First-principles data

We ran spin-polarized r2SCAN+rVV10 on geometries relaxed without spin on a shorted MFM stack of RuAl(110)/o-Hf0.5Zr0.5O2(001) (Pca21)/RuAl(110) (8 cation planes thick, ordered alloy, CsCl-type RuAl strained to fit the film, abrupt single-domain model, polarization counted from cubic fluorite, polarized from bottom to top, with one O moved from the film's outermost layer into the electrode at the top interface, one per 79 Å², neutral cell) (remark: not checked against measurements; an unfinished lab check has two electrodes in the wrong order) and found that its energy to transfer that O atom into the electrode is 2.33 eV.
We ran LDA on r2SCAN+rVV10 geometries on an MFM capacitor at V = 0 (film: Pca21 Hf0.5Zr0.5O2 (001), both electrodes: TaN (111) with Ta termination) (8 cation planes thick, ordered alloy, rock-salt TaN strained to fit the film, abrupt single-domain model, polarization counted from cubic fluorite, polarized from bottom to top, with one O moved from the film's outermost layer into the electrode at the bottom interface, one per 79 Å², neutral cell) (remark: not checked against measurements; an electrode reconstructed; the defect is spread over several sites; an unfinished lab check has two electrodes in the wrong order) and found that its energy to transfer that O atom into the electrode is 0.57 eV.
When a slab of Pca2_1 Hf0.5Zr0.5O2(001) in contact on both sides with the Si face of short-circuited MoSi2(001) electrodes (8 cation planes thick, ordered alloy, tetragonal MoSi2 strained to fit the film, abrupt single-domain model, polarization counted from cubic fluorite, polarized from bottom to top, with one O moved from the film's outermost layer into the electrode at the bottom interface, one per 53 Å², neutral cell) is calculated with RPBE on r2SCAN+rVV10 geometries (remark: not checked against measurements; an unfinished lab check has two electrodes in the wrong order), the energy to transfer that O atom into the electrode is 3.46 eV.
When an MFM capacitor at V = 0 (film: Pca21 Hf0.5Zr0.5O2 (001), both electrodes: TiN (111) with Ti termination) (8 cation planes thick, ordered alloy, rock-salt TiN strained to fit the film, abrupt single-domain model, polarization counted from cubic fluorite, polarized from bottom to top, with one O moved from the film's outermost layer into the electrode at the bottom interface, one per 79 Å², neutral cell) is calculated with PBEsol with a finer k-mesh on r2SCAN+rVV10 geometries (remark: not checked against measurements; an electrode reconstructed; the vacancy moved or changed its form; the defect is spread over several sites; an unfinished lab check has two electrodes in the wrong order; the film became distorted at an interface), the energy to transfer that O atom into the electrode is 0.45 eV.
We ran PBEsol with a finer k-mesh on r2SCAN+rVV10 geometries on a ferroelectric o-phase (Pca21) Hf0.5Zr0.5O2 (001) layer between two grounded Mo (110) contacts (8 cation planes thick, ordered alloy, bcc Mo strained to fit the film, abrupt single-domain model, polarization counted from cubic fluorite, polarized from bottom to top, with one O moved from the film's outermost layer into the electrode at the top interface, one per 79 Å², neutral cell) (remark: not checked against measurements; an unfinished lab check has two electrodes in the wrong order) and found that its energy to transfer that O atom into the electrode is 2.26 eV.
When an MFM capacitor at V = 0 (film: Pca21 Hf0.5Zr0.5O2 (001), both electrodes: IrO2 (100) with O termination) (8 cation planes thick, ordered alloy, rutile IrO2 strained to fit the film, abrupt single-domain model, polarization counted from cubic fluorite, polarized from bottom to top, with one O moved from the film's outermost layer into the electrode at the top interface, one per 79 Å², neutral cell) is calculated with spin-polarized r2SCAN+rVV10 on geometries relaxed without spin (remark: not checked against measurements; an electrode reconstructed; an unfinished lab check has two electrodes in the wrong order; the film became distorted at an interface), the energy to transfer that O atom into the electrode is 5.29 eV.
When a ferroelectric o-phase (Pca21) Hf0.5Zr0.5O2 (001) layer between two grounded Pt (110) contacts (8 cation planes thick, ordered alloy, fcc Pt strained to fit the film, abrupt single-domain model, polarization counted from cubic fluorite, polarized from bottom to top, with one O moved from the film's outermost layer into the electrode at the top interface, one per 79 Å², neutral cell) is calculated with PBEsol on r2SCAN+rVV10 geometries (remark: not checked against measurements; the electrode is strained by up to 5.7%; an electrode reconstructed; the defect is spread over several sites; includes a change in the film far from the defect; includes the electrode's rearranging; an unfinished lab check has two electrodes in the wrong order), the energy to transfer that O atom into the electrode is 2.91 eV.
When a shorted capacitor of polar (Pca21) Hf0.5Zr0.5O2 (001) between W(110) electrodes (8 cation planes thick, ordered alloy, bcc W strained to fit the film, abrupt single-domain model, polarization counted from cubic fluorite, polarized from bottom to top, with one O moved from the film's outermost layer into the electrode at the bottom interface, one per 79 Å², neutral cell) is calculated with RPBE on r2SCAN+rVV10 geometries (remark: not checked against measurements; the moved atom left the layer that it was put in; an unfinished lab check has two electrodes in the wrong order), the energy to transfer that O atom into the electrode is 3.57 eV.
When a ferroelectric o-phase (Pca21) Hf0.5Zr0.5O2 (001) layer between two grounded Rh (110) contacts (8 cation planes thick, ordered alloy, fcc Rh strained to fit the film, abrupt single-domain model, polarization counted from cubic fluorite, polarized from bottom to top, with one O moved from the film's outermost layer into the electrode at the bottom interface, one per 79 Å², neutral cell) is calculated with r2SCAN+rVV10 (remark: not checked against measurements; the moved atom left the layer that it was put in; an unfinished lab check has two electrodes in the wrong order), the energy to transfer that O atom into the electrode is 2.36 eV.
When a shorted MFM stack of IrAl(110)/o-Hf0.5Zr0.5O2(001) (Pca21)/IrAl(110) (8 cation planes thick, ordered alloy, CsCl-type IrAl strained to fit the film, abrupt single-domain model, polarization counted from cubic fluorite, polarized from bottom to top, with one O moved from the film's outermost layer into the electrode at the bottom interface, one per 79 Å², neutral cell) is calculated with RPBE on r2SCAN+rVV10 geometries (remark: not checked against measurements; an unfinished lab check has two electrodes in the wrong order), the energy to transfer that O atom into the electrode is 3.11 eV.
We ran RPBE on r2SCAN+rVV10 geometries on a shorted MFM stack of RhAl(110)/o-Hf0.5Zr0.5O2(001) (Pca21)/RhAl(110) (8 cation planes thick, ordered alloy, CsCl-type RhAl strained to fit the film, abrupt single-domain model, polarization counted from cubic fluorite, polarized from bottom to top, with one O moved from the film's outermost layer into the electrode at the bottom interface, one per 79 Å², neutral cell) (remark: not checked against measurements; an electrode reconstructed; an unfinished lab check has two electrodes in the wrong order) and found that its energy to transfer that O atom into the electrode is 1.59 eV.
When a ferroelectric o-phase (Pca21) Hf0.5Zr0.5O2 (001) layer between two grounded Ir (110) contacts (8 cation planes thick, ordered alloy, fcc Ir strained to fit the film, abrupt single-domain model, polarization counted from cubic fluorite, polarized from bottom to top, with one O moved from the film's outermost layer into the electrode at the bottom interface, one per 79 Å², neutral cell) is calculated with RPBE on r2SCAN+rVV10 geometries (remark: not checked against measurements; an unfinished lab check has two electrodes in the wrong order), the energy to transfer that O atom into the electrode is 4.56 eV.
We ran PBEsol on r2SCAN+rVV10 geometries on a shorted MFM stack of CoAl(110)/o-Hf0.5Zr0.5O2(001) (Pca21)/CoAl(110) (8 cation planes thick, ordered alloy, CsCl-type CoAl strained to fit the film, abrupt single-domain model, polarization counted from cubic fluorite, polarized from bottom to top, with one O moved from the film's outermost layer into the electrode at the top interface, one per 79 Å², neutral cell) (remark: not checked against measurements; the electrode is strained by up to 6.9%; an unfinished lab check has two electrodes in the wrong order) and found that its energy to transfer that O atom into the electrode is 2.67 eV.